DFT results

PBE+D3(BJ) predicts that tetragonal barium tin tetrafluoride (+3% [110] uniaxial strain, lateral dimensions fixed) has a min. optical phonon freq. at Γ (imag. as negative) of -32.94 1/cm, an average ε∞ of 3.093 and a polarization-averaged long-wavelength refractive index of 1.759.
MACE-MPA-0 (machine-learned potential) gives copper aluminum dioxide (CuAlO2) (space group P4mm) a min. optical phonon freq. at Γ (imag. as negative) of -262.7 1/cm.
SevenNet-0 (machine-learned potential) gives ThAu2 (space group P6/mmm) a min. optical phonon freq. at Γ (imag. as negative) of 40.29 1/cm.
MACE-MPA-0 (machine-learned potential) gives Mo6IrPt (space group Pm-3) a min. optical phonon freq. at Γ (imag. as negative) of -33.44 1/cm.
r2SCAN predicts that stannite-type copper cadmium tin selenide (-2.4% equibiaxial strain in (001), other strain components zero) has a min. optical phonon freq. at Γ (imag. as negative) of 40.70 1/cm.
MACE-MPA-0 (machine-learned potential) predicts that CuZn5O6 (space group P3m1) has a min. optical phonon freq. at Γ (imag. as negative) of 41.51 1/cm.
r2SCAN predicts that fluorite-type PtGa2 (+1.6% equibiaxial strain in (001), other strain components zero) has a min. optical phonon freq. at Γ (imag. as negative) of 149.6 1/cm.
PBEsol predicts that InGaPSb (space group Pmm2) ((001) biaxial strain, ε = +1%) has a min. optical phonon freq. at Γ (imag. as negative) of 51.81 1/cm.
PET-OMAD-S (machine-learned potential) predicts that K2WO4 (space group C2/m) has a min. optical phonon freq. at Γ (imag. as negative) of 20.94 1/cm.
PET-OMAD-S+D3(BJ) (machine-learned potential) predicts that tantalum diarsenide (TaAs2) (space group C2/m) has a min. optical phonon freq. at Γ (imag. as negative) of 122.8 1/cm.
PBE predicts that Ni2Ge3 (space group P-3m1) has a min. optical phonon freq. at Γ (imag. as negative) of 77.10 1/cm.
WC gives cubic tungstia a min. optical phonon freq. at Γ (imag. as negative) of -242.6 1/cm.